Simulation summary

InFeF3 [Pm-3m], Hg substituting for In, 1 in 8; DFT-r2SCAN (remark: doubtful: the cells may be in different spin or electronic states, so their differences needn't come from the stated change); substitution energy: -0.75 eV
Ga2AlN2As [Imm2], Mg substituting for Al, 1 in 5; PET-MAD-S 1.6 (machine-learned potential); substitution energy: -0.24 eV
Ti7As2S2 [#44], substitutional Se on the S site (SeS), substitution level 1/6; DFT (LDA) (remark: doubtful: it includes the strain energy of another functional's geometry); substitution energy: 1.19 eV
RbNaS [P4/nmm], Pb substituting for Na, 1 in 8; DFT-PBEsol; substitution energy: 2.77 eV
Nb2O5 [#2], substitutional Ni on the Nb site (NiNb), substitution level 1/8; DFT-HSE06 (remark: doubtful: it includes the strain energy of another functional's geometry); substitution energy: 10.61 eV
AuYO2 [#194], substitutional La on the Y site (LaY), substitution level 1/8; WC; substitution energy: 0.71 eV
ε-InSe, substitutional Au on the In site (AuIn) (site 2 of 2), substitution level 1/16; r²SCAN+rVV10 (remark: doubtful); substitution energy: 2.14 eV
4H-SnS2, substitutional Rh on the Sn site (RhSn), substitution level 1/8; r²SCAN+rVV10; substitution energy: 0.56 eV
Bi2Si3O9 [#176], substitutional Se on the Bi site (SeBi), substitution level 1/4; DFT-HSE06 (remark: doubtful: it includes the strain energy of another functional's geometry); substitution energy: 5.16 eV
V5S8 [C2/m], Te substituting for S (site 2 of 3), 1 in 16; DFT-r2SCAN (remark: doubtful: the cells may be in different spin or electronic states, so their differences needn't come from the stated change); substitution energy: 1.34 eV
Ag2SiTe3 [Cm], Hg substituting for Ag, 1 in 12; WC (remark: doubtful: it includes the strain energy of another functional's geometry); substitution energy: 0.15 eV
SnAg2LaGe [#107], substitutional Al on the Ge site (AlGe), substitution level 1/5; MACE-MPA-0 (machine-learned potential); substitution energy: 0.07 eV
Hf3TiSe8 [P-3m1], Br substituting for Se (site 3 of 4), 1 in 24; rev-vdW-DF2 (remark: doubtful: it includes the strain energy of another functional's geometry); substitution energy: -0.81 eV
SiGe [#115], substitutional Bi on the Ge site (BiGe) (next to 4 Si), substitution level 1/32; DFT-r2SCAN (remark: doubtful); substitution energy: 1.64 eV
scheelite ZrGeO4, substitutional Re on the Ge site (ReGe), substitution level 1/8; WC (remark: doubtful: it includes the strain energy of another functional's geometry); substitution energy: 2.67 eV
La2Sr2O5 [#64], substitutional Ba on the La site (BaLa), substitution level 1/8; SevenNet-l3i5 (machine-learned potential); substitution energy: 3.30 eV